wurtzite GaN, substitutional tungsten on the gallium site, charge +1, spin 1, about C3v symmetry, nucleus: Ga with 4 N at 1.93 to 1.99 Å, 3.16 Å from the atom with the most spin, mean of 3 alike / r2SCAN on HSE06 geometries / ⁶⁹Ga nuclear quadrupole coupling eQV_zz/h: 16.0 MHz / net unpaired spin inside the atomic Voronoi polyhedron: 0.015 electrons
β-Ga2O3 (C2/m), Al on Ga's site next to Be on Ga's site, charge +1, spin 1, on the Ga site with 4 O at a mean 1.84 Å and the Ga site with 6 O at a mean 2.00 Å, about C1 symmetry, nucleus: Ga with 4 O at 1.81 to 1.93 Å, 3.37 Å from the atom with the most spin / PBEsol on HSE06 geometries (remark: the sign means little, as η is near 1) / ⁶⁹Ga nuclear quadrupole coupling eQV_zz/h: 26.0 MHz